Simulation summary

1. magnesium-doped wurtzite ZnO (16.7% of cation sites), (0001) thin film under -2% biaxial strain, one quasirandom Zn40Mg8O48 supercell: r2SCAN+rVV10 volumetric mass density 5.391 g/cc, effective frequency of polar phonons polarised perpendicular to c 433 cm-1, effective polar phonon frequency along c 425 cm-1
2. polar orthorhombic (Pca21) Hf0.5Zr0.5O2 with Ga on 12.5% of the cation sites and compensating vacancies on 3.12% of the O sites, (001) thin film under 0% biaxial strain, one quasirandom Hf14Zr14Ga4O62 supercell: r2SCAN+rVV10 volumetric mass density 7.861 g/cc, effective infrared-active mode frequency 292 cm-1